DFT results

ordered Hf$_{0.5}$Zr$_{0.5}$O$_{2}$ (Pc), Sc atom occupying a Hf lattice site complexed with a Sc atom occupying a Hf lattice site (ScHf–ScHf), polar orthorhombic phase, Hf and Zr in alternate (001) planes, charge -1, spin 1/2, about C1 symmetry, nucleus: O with 1 Hf at 2.02 Å, 1 Zr at 2.12 Å and 1 Sc at 2.16 Å, 2.68 Å from the atom with the most spin; HSE06 (remark: this charge is never the stable one); smallest-magnitude principal value of the ¹⁷O hyperfine tensor: 0.37 MHz; ¹⁷O HFC principal value A$_{ii}$ (second largest in magnitude): 0.59 MHz; ¹⁷O principal hyperfine coupling constant (largest in magnitude): -19.8 MHz; core-polarisation term of the isotropic ¹⁷O HFCC: 5.51 MHz
tetragonal hafnium(IV) silicate (HfSiO$_{4}$) (I4$_{1}$/amd), H at an interstitial site complexed with a F atom occupying an O lattice site (H$_{i}$–F$_{O}$), charge +1, spin 1/2, about C1 symmetry, nucleus: O with 1 Si at 1.61 Å and 2 Hf at 2.15 to 2.25 Å, 2.06 Å from the atom with the most spin; HSE06 (remark: this charge is never the stable one); smallest-magnitude principal value of the ¹⁷O hyperfine tensor: -31.3 MHz; ¹⁷O HFC principal value A$_{ii}$ (second largest in magnitude): -31.7 MHz; ¹⁷O principal hyperfine coupling constant (largest in magnitude): -77.0 MHz; core-polarisation term of the isotropic ¹⁷O HFCC: 11.8 MHz
monoclinic hafnium(IV) oxide (P2$_{1}$/c), Y atom occupying a Hf lattice site complexed with a C atom occupying an O lattice site (YHf–CO), charge 0, spin 1/2, on the O site with 3 Hf at a mean 2.08 Å, about C1 symmetry, nucleus: O with 1 C at 1.47 Å and 3 Hf at 2.22 Å, 1.47 Å from the atom with the most spin; HSE06; smallest-magnitude principal value of the ¹⁷O hyperfine tensor: 0.90 MHz; ¹⁷O HFC principal value A$_{ii}$ (second largest in magnitude): 2.74 MHz; ¹⁷O principal hyperfine coupling constant (largest in magnitude): -31.5 MHz; core-polarisation term of the isotropic ¹⁷O HFCC: 7.71 MHz
corundum (aluminum(III) oxide), H at an interstitial site complexed with an Y atom occupying an Al lattice site (H$_{i}$–Y$_{Al}$), charge 0, spin 1/2, about C1 symmetry, nucleus: O with 4 Al at 1.87 to 2.01 Å and 1 H at 2.01 Å, 2.01 Å from the atom with the most spin; HSE06 (remark: this charge is never the stable one); smallest-magnitude principal value of the ¹⁷O hyperfine tensor: -33.2 MHz; ¹⁷O HFC principal value A$_{ii}$ (second largest in magnitude): -33.3 MHz; ¹⁷O principal hyperfine coupling constant (largest in magnitude): -63.3 MHz; core-polarisation term of the isotropic ¹⁷O HFCC: 7.44 MHz
C-type yttrium sesquioxide, Co atom occupying an Y lattice site (CoY), charge -2, spin 1, on the Y site with 6 O at a mean 2.28 Å, about C1 symmetry, nucleus: O with 4 Y at 2.24 to 2.30 Å, 3.74 Å from the atom with the most spin; HSE06; smallest-magnitude principal value of the ¹⁷O hyperfine tensor: 2.69 MHz; ¹⁷O HFC principal value A$_{ii}$ (second largest in magnitude): 2.74 MHz; ¹⁷O principal hyperfine coupling constant (largest in magnitude): 4.26 MHz; core-polarisation term of the isotropic ¹⁷O HFCC: -0.53 MHz
rutile SnO2 (P42/mnm), Ta on Sn's site next to Zn on Sn's site, charge +1, spin 1, about C1 symmetry, nucleus: O with 2 Sn at 2.19 to 2.21 Å and 1 Zn at 2.22 Å, 2.88 Å from the atom with the most spin; HSE06; smallest-magnitude principal value of the ¹⁷O hyperfine tensor: 40.5 MHz; ¹⁷O HFC principal value A$_{ii}$ (second largest in magnitude): 42.3 MHz; ¹⁷O principal hyperfine coupling constant (largest in magnitude): -159 MHz; core-polarisation term of the isotropic ¹⁷O HFCC: 58.4 MHz
α-quartz silicon(IV) oxide (P3$_{2}$21), Ag atom occupying a Si lattice site (AgSi), charge +1, spin 1, about C1 symmetry, nucleus: O with 2 Si at 1.60 to 1.62 Å, 5.35 Å from the atom with the most spin; HSE06 (remark: a lower, rearranged state exists; may be spin-contaminated); smallest-magnitude principal value of the ¹⁷O hyperfine tensor: 4.51 MHz; ¹⁷O HFC principal value A$_{ii}$ (second largest in magnitude): 4.62 MHz; ¹⁷O principal hyperfine coupling constant (largest in magnitude): -11.7 MHz; core-polarisation term of the isotropic ¹⁷O HFCC: 4.41 MHz
hexagonal La2O3 (P-3m1), Al on La's site next to F on O's site, charge 0, spin 1/2, on the O site with 6 La at a mean 2.73 Å, about C1 symmetry, nucleus: O with 4 La at 2.33 to 2.39 Å, 2.39 Å from the atom with the most spin; HSE06 (remark: the cell is far too small for this state); smallest-magnitude principal value of the ¹⁷O hyperfine tensor: 1.80 MHz; ¹⁷O HFC principal value A$_{ii}$ (second largest in magnitude): 1.99 MHz; ¹⁷O principal hyperfine coupling constant (largest in magnitude): -9.91 MHz; core-polarisation term of the isotropic ¹⁷O HFCC: 2.73 MHz